Computed values

When Cp2Ru on the clean TiC(100) surface (non-dissociative adsorption, θ = 0.82 nm⁻²) is calculated with r2SCAN+rVV10, the shortest nonbonded distance from adsorbate C to surface Ti is 3.13 Å.